Simulation summary

- the gas-phase reaction SnH3(OiPr) → SnH4 + Me2CO: CCSD(T)//PBE0-D3(BJ) (remark: not checked against measurements) ΔH_rxn at 298 K 64.6 kJ mol⁻¹
- homogeneous gas reaction in which SiH₃N(CH₃)₂ and BCl₃ swap ligands to yield SiH₂ClN(CH₃)₂ and BHCl₂: CCSD(T)//ωB97X-D3(BJ) (remark: not checked against measurements) Δ_rH(298 K) -41.8 kJ mol⁻¹
- homogeneous gas reaction in which RhCl(CO)₂ and AlH₃ swap ligands to yield RhH(CO)₂ and AlH₂Cl: PBE0-D3(BJ)//ωB97X-D3(BJ) (remark: not checked against measurements) Δ_rH(298 K) -76.8 kJ mol⁻¹
- the gas-phase ligand exchange Ga(C2H5)3 + AlCl3 → Ga(C2H5)2Cl + Al(C2H5)Cl2: ωB97M-V//ωB97X-D3(BJ) (remark: not checked against measurements) Δ_rH(298 K) -15.3 kJ mol⁻¹, ΔG of reaction at 100 °C and 1 bar -21.7 kJ mol⁻¹, ΔG of reaction at 200 °C and 1 bar -23.5 kJ mol⁻¹, ΔG of reaction at 300 °C and 1 bar -25.2 kJ mol⁻¹, ΔG of reaction at 400 °C and 1 bar -27.0 kJ mol⁻¹
- homogeneous gas reaction in which NbCl₅ and Si₂H₆ swap ligands to yield NbHCl₄ and SiH₃SiH₂Cl: r²SCAN-D4//ωB97X-D3(BJ) (remark: not checked against measurements) Δ_rH(298 K) 28.1 kJ mol⁻¹
- MoO₃ + CO → MoO₂ + CO₂ (O transfer, gas phase): CCSD(T)//ωB97X-D3(BJ) (remark: the same calculation in ωB97M-V missed its lab check on transition metals' reaction enthalpies) Δ_rH(298 K) 53.6 kJ mol⁻¹
- gas-phase reaction CuCl + SiH₃ → Cu + SiH₃Cl: PW6B95-D3(BJ)//ωB97X-D3(BJ) (remark: the same calculation in ωB97M-V missed its lab check on transition metals' reaction enthalpies) Δ_rH(298 K) -99.1 kJ mol⁻¹
- gas-phase reaction AlMe2(NHMe) → AlHMe2 + HN=CH2: ωB97M(2)//PBE0-D3(BJ) (remark: not checked against measurements) ΔH_rxn at 298 K 202.6 kJ mol⁻¹
- gas-phase reaction Hf(CH3)2Cp2 → Hf(CH3)Cp2 + CH3: ωB97M(2)//PBE0-D3(BJ) (remark: not checked against measurements) Δ_rH(298 K) 290.3 kJ mol⁻¹
- gas-phase reaction As(NHMe)3 → AsH(NHMe)2 + HN=CH2: PBE0-D3(BJ) (remark: not checked against measurements) ΔH_rxn at 298 K 124.0 kJ mol⁻¹, reaction entropy at 298 K and 1 bar 166 J/(mol K)
- bimolecular gas-phase abstraction step H + PtF₆ → PtF₅ + HF: ωB97M-V//ωB97X-D3(BJ) (remark: this method missed its lab check on transition metals' reaction enthalpies; strong spin-orbit coupling is left out) Δ_rH(298 K) -391.6 kJ mol⁻¹, ΔG of reaction at 100 °C and 1 bar -414.0 kJ mol⁻¹, ΔG of reaction at 200 °C and 1 bar -419.5 kJ mol⁻¹, ΔG of reaction at 300 °C and 1 bar -424.7 kJ mol⁻¹, ΔG of reaction at 400 °C and 1 bar -429.7 kJ mol⁻¹
- gas-phase reaction Co(MeCp)2 + NH3 → Co(MeCp)(NH2) + MeCpH: PBE0-D3(BJ) (remark: not checked against measurements; a ground state's spin is unsure) ΔH_rxn at 298 K 119.9 kJ mol⁻¹, reaction entropy at 298 K and 1 bar 70 J/(mol K)
- gas-phase reaction Si(CH3)3(OCH3) + Si(NH2)4 → Si(CH3)3(NHSi(NH2)3) + CH3OH, second reactant: a molecular model of an amino group; surface modeled: silicon nitride: PW6B95-D3(BJ)//ωB97X-D3(BJ) (remark: not checked against measurements) Δ_rH(298 K) 34.9 kJ mol⁻¹
- gas-phase reaction Be(NMe2)2 → BeH(NMe2) + MeN=CH2: ωB97M-V//PBE0-D3(BJ) (remark: not checked against measurements) ΔH_rxn at 298 K 183.4 kJ mol⁻¹, G(products) − G(reactants) at 298 K and 1 bar 132 kJ mol⁻¹, G(products) − G(reactants) at 500 K and 1 bar 96 kJ mol⁻¹, G(products) − G(reactants) at 700 K and 1 bar 59 kJ mol⁻¹
- gas-phase reaction Si2Cl6 → SiCl4 + SiCl2: RPBE//PBE0-D3(BJ) (remark: not checked against measurements) Δ_rH(298 K) 106.7 kJ mol⁻¹
- gas-phase reaction Al(N(CH3)2)I2 → AlI2 + N(CH3)2: ωB97M(2)//PBE0-D3(BJ) (remark: not checked against measurements) Δ_rH(298 K) 382.7 kJ mol⁻¹
- gas-phase protolysis Ni(tmeda)Cl2 + N2H4 → Ni(NH2NH)(tmeda)Cl + HCl, tmeda: tetramethylethylenediamine: PW6B95-D3(BJ)//ωB97X-D3(BJ) (remark: the same calculation in ωB97M-V missed its lab check on transition metals' reaction enthalpies; a ground state's spin is unsure) Δ_rH(298 K) 136.9 kJ mol⁻¹
- gas-phase reaction NH3 + Si(O)(OSiH3)2 → Si(OH)(NH2)(OSiH3)2, second reactant: a molecular model of a silanone, which is an Si=O; surface modeled: silica: PBE0-D3(BJ)//ωB97X-D3(BJ) (remark: not checked against measurements) Δ_rH(298 K) -258.4 kJ mol⁻¹
- homogeneous gas-phase silylation step CuCl + SiH₄ → Cu(SiH₃) + HCl: PW6B95-D3(BJ)//ωB97X-D3(BJ) (remark: not checked against measurements) Δ_rH(298 K) 57.4 kJ mol⁻¹
- gas-phase reaction ZnH(OEt) → Zn + EtOH: ωB97M(2)//PBE0-D3(BJ) (remark: not checked against measurements) ΔH_rxn at 298 K 29.9 kJ mol⁻¹
- gas-phase reaction SiCl3(CH2CH2CH3) + SiH(OSiH3)3 → SiHCl2(CH2CH2CH3) + SiCl(OSiH3)3, second reactant: a molecular model of a hydride; surface modeled: silica: PW6B95-D3(BJ)//ωB97X-D3(BJ) (remark: not checked against measurements) Δ_rH(298 K) -3.7 kJ mol⁻¹
- gas-phase reaction Si(CH3)3(OH) → Si(CH3)2(O) + CH4: ωB97M-V//PBE0-D3(BJ) (remark: not checked against measurements) Δ_rH(298 K) 165.0 kJ mol⁻¹
- gas-phase reaction SiH2I2 + HF → SiH2FI + HI: CCSD(T)//PBE0-D3(BJ) ΔH_rxn at 298 K -53.6 kJ mol⁻¹
- gas-phase reaction MoOF4 + Si(NH2)4 → Mo(OSi(NH2)3)(NH2)F4, second reactant: a molecular model of an amino group; surface modeled: silicon nitride: r²SCAN-D4//ωB97X-D3(BJ) (remark: not checked against measurements) Δ_rH(298 K) -51.6 kJ mol⁻¹
- gas-phase reaction ZrCp(OiPr)3 → ZrCpH(OiPr)2 + Me2CO: r²SCAN-D4//PBE0-D3(BJ) (remark: not checked against measurements) ΔH_rxn at 298 K 205.4 kJ mol⁻¹
- gas-phase reaction IrH(CO)4 → Ir(CO)4 + H: r²SCAN-D4//PBE0-D3(BJ) (remark: not checked against measurements) Δ_rH(298 K) 296.7 kJ mol⁻¹
- gas-phase oxidative addition of SiH₂Cl₂ to Pt(CH₃)₂ to form Pt(SiH₂Cl)(CH₃)₂Cl: PW6B95-D3(BJ)//ωB97X-D3(BJ) (remark: the same calculation in ωB97M-V missed its lab check on transition metals' reaction enthalpies) Δ_rH(298 K) -77.6 kJ mol⁻¹
- gas-phase reaction LaCp3 + H2O → LaCp2(OH) + CpH: CCSD(T)//PBE0-D3(BJ) (remark: not checked against measurements) ΔH_rxn at 298 K 56.0 kJ mol⁻¹
- gas-phase reaction MoO2Br2 + Si(NH2)(OSiH3)3 → MoO2(NH2)Br + SiBr(OSiH3)3, second reactant: a molecular model of an amino group on oxide; surface modeled: silicon oxynitride: ωB97M-V//ωB97X-D3(BJ) (remark: not checked against measurements) Δ_rH(298 K) 16.1 kJ mol⁻¹, ΔG of reaction at 100 °C and 1 bar 16.0 kJ mol⁻¹, ΔG of reaction at 200 °C and 1 bar 16.1 kJ mol⁻¹, ΔG of reaction at 300 °C and 1 bar 16.2 kJ mol⁻¹, ΔG of reaction at 400 °C and 1 bar 16.2 kJ mol⁻¹
- gas-phase addition reaction of WO₂Cl₂ with SiH₄ giving W(SiH₃O)(OH)Cl₂: r²SCAN-D4//ωB97X-D3(BJ) (remark: not checked against measurements; strong spin-orbit coupling is left out) Δ_rH(298 K) 47.9 kJ mol⁻¹
- gas-phase reaction Mo(iPrCp)2H2 + H2 → Mo(iPrCp)H3 + iPrCpH: CCSD(T)//PBE0-D3(BJ) (remark: not checked against measurements; a ground state's spin is unsure) ΔH_rxn at 298 K 355.0 kJ mol⁻¹
- the gas-phase oxidative addition Rh(MeCp) + HI → RhH(MeCp)I: CCSD(T)//ωB97X-D3(BJ) (remark: the same calculation in ωB97M-V missed its lab check on transition metals' reaction enthalpies) Δ_rH(298 K) -267.5 kJ mol⁻¹